DFT results

- CsRbAg6Te4 (space group C2/m), -1.6% uniaxial strain along [001]: mBJ computed band gap 2.7 eV
- Pt2Ge2TeSe (space group P2_1, #4), -2% uniaxial strain along [010]: PET-OMAD-S (machine-learned potential) E_strain 4.472 meV per atom, stress along the uniaxial loading direction (positive for tension) -3.726 GPa
- Nb3CoNi2Si3 (space group P3m1, #156): r2SCAN meta-GGA formation energy from the elements -0.1 eV per atom
- C10H10Cl2CdN6O2 (space group P-1, #2): rVV10 volume per atom 11 Å³ per atom